DFT results

NiAs-type TiAs (#194) / rev-vdW-DF2 / enthalpy of formation -0.95 eV/atom
TeCl2F2 (C2/c) / r2SCAN+D4 / volume per atom 24.3 Å^3/atom
hexagonal PbS (#194), start: HSE06 / G0W0@HSE06 / minimum direct G0W0 band gap (HSE06 starting point) 0.56 eV / difference between the lowest direct and fundamental band gaps (E_dir − E_g) from G₀W₀ on top of HSE06 0.00 eV; vs lab value: PbS (rocksalt, Fm-3m): smallest direct gap = 0.41 eV (300 K, direct)
triclinic Na₇CdBC₅₇ (#1) / DFT-r2SCAN / volume per atom 11.0 Å^3/atom
CsAu (Pm-3m) / QSGW / minimum direct band gap (QSGW) 3.34 eV
rhombohedral BaTl₆ (#148) / DFT-r2SCAN / width of the spectral range with hyperbolic behavior 0.00 eV / CIELAB chroma C*_ab 1 / lightness in CIE L*a*b* colour space 90 / colour coordinate a* 1 / colour coordinate b* 0.00 / lowest principal plasma energy 4.37 eV
tetragonal TbOBr (#129) / DFT-HSE06 (remark: 4f levels left out) / computed band-gap energy 5.58 eV
orthorhombic SrCaPb (#62) / DFT-HSE06 / computed band-gap energy 0.62 eV
skutterudite BaPt₄Ge₁₂ / DFT-PBE / enthalpy of formation -0.37 eV/atom
orthorhombic RbLiHfTe₃ (#62) / DFT-r2SCAN / static k value 17.4
tetragonal Cs₂PbI₂Cl₂ (#139) / r2SCAN+rVV10 / net magnetization 0.00 Bohr magnetons per atom
rhombohedral ZrNF (#166) / r2SCAN+D4 (remark: without LO-TO splitting) / maximum zone-center phonon frequency (no LO-TO splitting) 619 cm⁻¹
trigonal Hg₆(PF₆)Te₄F₃ (#156) / DFT-r2SCAN / net magnetization 0.00 Bohr magnetons per atom
SrCeO3 (Pnma) / DFT-HSE06 / computed smallest direct gap 4.22 eV
AgAlSn2P4 (I-4) / r2SCAN+rVV10 with independent particles and HSE06's gap, at long wavelengths / Δn(ω→0) in the IPA 0.019 / n(0) (IPA) 3.28
orthorhombic K₂SiSb₂ (#72) / DFT-r2SCAN / electronic contribution to the dielectric constant 7.05
orthorhombic YSeCl (#59) / r2SCAN+D4 / area-normalized exfoliation energy 10.5 meV/Å^2
hexagonal RbWPN₄ (#173) / DFT-HSE06 / computed smallest direct gap 3.52 eV / computed E_g (with SOC) 3.34 eV
tetragonal Ba₂Cd (#140) / DFT-r2SCAN / density 4.48 g/cm^3 / cohesion energy 1.92 eV/atom
orthorhombic KBeB₃N₄ (#25), temperature: 300 / DFT-r2SCAN / LTC in the direction of easiest heat flow at 300 K from the phonon Boltzmann equation at the r2SCAN level 30.65 W m-1 K-1 / directionally averaged lattice thermal conductivity κ_l at 300 K for a monoisotopic composition (Peierls–Boltzmann equation, r2SCAN) 23.40 W m-1 K-1 / 4-phonon to total scattering rate ratio for heat-carrying modes (phonon BTE, r2SCAN, 300 K) 14 % / mean free path above which phonons carry half of the heat at 300 K (Boltzmann transport, r²SCAN) 20.2 nm
rhombohedral LiTaO₂ (#160) / DFT-r2SCAN / net magnetization 0.00 Bohr magnetons per atom
tetragonal NiPdZn₂ (#123), ion: Zn, by: vacancy / the learned potential PET-MAD (on structures that it relaxed and DFT didn't) / zinc vacancy migration energy E_m (machine-learning interatomic potential) 0.81 eV
monoclinic BiI₂Cl (#12) / r2SCAN+rVV10 / enthalpy of formation -0.72 eV/atom
orthorhombic ordered Ta₀.₅Nb₀.₅SeBr (#31) / optB86b-vdW / net magnetization 0.00 Bohr magnetons per atom
tetragonal Mg₂Hg (#141) / DFT-r2SCAN / width of the spectral range with hyperbolic behavior 0.00 eV / CIELAB chroma C*_ab 1 / lightness in CIE L*a*b* colour space 93 / colour coordinate a* -1 / colour coordinate b* 0.00 / lowest principal plasma energy 6.24 eV
tetragonal LaIrIn₅ (#123) / PBEsol with the coupling to phonons / electronic heat capacity coefficient γ_el 7.10 mJ/(mol K²)
hexagonal NaSrCu₂P₂ (#187) / DFT-r2SCAN / r2SCAN electron-phonon resistivity at 300 K in the lowest-resistivity direction 10.15 μΩ·cm / resistivity anisotropy ρ_max/ρ_min (r2SCAN) 91.83 / r2SCAN electron-phonon resistivity at 77 K in the Ziman approximation 1.86 μΩ·cm / temperature coefficient of the phonon-limited resistivity at 300 K in r2SCAN 0.39 % per K / Drude relaxation time at 300 K (r2SCAN) 21.3 fs / r2SCAN plasma frequency 3.90 eV
Rh3InSnTe2 (R-3m) / DFT-r2SCAN / net magnetization 0.00 Bohr magnetons per atom
orthorhombic CsNbWO₆ (#19) / r2SCAN, of the electrons alone, at long wavelengths / refractive index 2.156 / Δn 0.099
Bi2Si3O6(BO3)2 (I213) / r2SCAN, of the electrons alone, at long wavelengths / refractive index 1.733 / Δn 0.000
tetragonal SnF₂ (#107) / DFT-r2SCAN / enthalpy of formation -2.29 eV/atom; vs lab value: SnF2 (C2/c): formation enthalpy = -648.5 kJ/mol, or -2.24 eV/atom (298.15 K)
CaZr2TaP4 (R-3m) / DFT-PBE / density 5.74 g/cm^3 / E_compound − E_competing phases 107 meV per atom / cohesion energy 5.67 eV/atom / DOS(E_F) 0.41 per eV per atom